DFT results

- TiMnLaGe2 (I-4m2): r²SCAN (remark: doubtful) computed band gap 0.00 eV
- Fe2Si (diiron silicide) (P-62m): PBEsol+SOC computed band gap 0.00 eV
- NiLaO6Br (P312): PBEsol+SOC (remark: not the ground state) largest spin moment on one atom 1.500 μB, largest orbital moment on one atom, in size 0.121 μB
- VZr8 (I4/mmm), (001)-plane biaxial strain: -1.5%: PBEsol computed band gap 0.00 eV
- MnH2 (manganese(II) hydride) (I4/mmm): MS-B86bl (remark: not the ground state) net magnetic moment 0.00 μB/atom
- Ba2Li6In (P-3m1), -3% uniaxial strain along [0001]: r²SCAN (remark: doubtful: the k-mesh, or the interpolation on it, may be too coarse) mean distance to the nearest neighbour 3.118 Å, shortest distance from Li to its first shell of neighbours 2.980 Å
- ReNbSe4, sheet: LDA electron affinity 4.26 eV
- Bi2Se (P-3m1): vdW-DF3-opt1 volume 31.0 Å³/atom
- Ga2GeN (P63/mmc): vdW-DF2 density of states within about 0.2 eV of the Fermi level 0.362 states/eV per atom
- SnAl2CdO6 (P-3m1): rev-vdW-DF2 (remark: without LO-TO splitting) highest zone-center phonon frequency 845 cm-1
- GaHfMg2 (P4/mmm): HSE06 lowest optical phonon at the zone centre (negative if imaginary) 138.0 cm⁻¹
- SnGe3Si10 (R3m), +2% biaxial strain in the (0001) plane: PBEsol volume 22.1 Å³/atom
- FeTaTe2 (P3m1), collinear up-up-down state: MVS largest spin moment on one atom 2.202 μB
- NiGeS2 (P4/nmm): HSE06 density of states within about 0.2 eV of the Fermi level 0.049 states/eV per atom
- WNbB2 (Amm2): v2-sregTM density of states within about 0.2 eV of the Fermi level 0.369 states/eV per atom
- Cu4Ni3Mo (P-4m2): LDA lowest optical phonon at the zone centre (negative if imaginary) 125.1 cm⁻¹
- Pt4GeS5 (R-3m): r2SCAN+SOC density of states within about 0.2 eV of the Fermi level 0.449 states/eV per atom
- HgZnSe2 (Pmc21): r²SCAN hole mass (harmonic mean over directions) 0.127 m_e
- C6H3F3 (C2/c): LDA (remark: doubtful) hole mass (harmonic mean over directions) 6.239 m_e
- ordered NbW0.5Mo0.5 (Fm-3m): HSEsol computed band gap 0.00 eV
- Al4Ni2PtHf (R3m), in the unit cell of TiPtNi2Al4: PBEsol density of states within about 0.2 eV of the Fermi level 0.504 states/eV per atom
- C4H12Si (Pnma), at a pressure of 8 GPa: rVV10 computed smallest direct gap 6.341 eV
- BaSrIn4O8 (Pm), at 8 GPa: r²SCAN mean electron effective mass 0.33 m_e
- Co5Fe2 (Immm): r²SCAN net magnetic moment 2.03 μB/atom
- ordered Co2FeSn0.25Si0.75 (Pm-3m): optB88-vdW+SOC density of states within about 0.4 eV of the Fermi level 1.137 states/eV per atom, largest spin moment on one atom 2.695 μB, largest orbital moment on one atom, in size 0.082 μB
- Sr2TaPt4Si3 (P-4m2): r²SCAN bulk modulus 136 GPa
- K2ZrTiO6 (Cm), -0.8% uniaxial strain along [100]: GW (G0W0@r2SCAN) computed smallest direct gap 4.651 eV
- Li6PS5Cl argyrodite: LAK volume 20.6 Å³/atom
- Ni4Ta (R-3m): PBEsol elastic constant C13 125.8 GPa, elastic constant C33 387.2 GPa, elastic constant C44 73.61 GPa, largest spin moment on one atom 0.603 μB, Poisson's ratio (Hill average) 0.349, longitudinal speed of sound in a polycrystal 5.063 km/s
- MgGeP2 (I-42d): r²SCAN computed smallest direct gap 1.735 eV; vs measured: MgGeP2 (sphalerite, F-43m): band gap 2.0 eV
- Pd3PtMg2 (Cmmm), (001)-plane biaxial strain: +2.25%: PET-OMat-S (machine-learned potential) energy relative to the unstrained cell 4.074 meV/atom, mean in-plane stress, positive in tension 1.672 GPa
- ordered SnCdSe1.5Te0.5 (C2/m), at a pressure of 1.5 GPa: r²SCAN volume 25.7 Å³/atom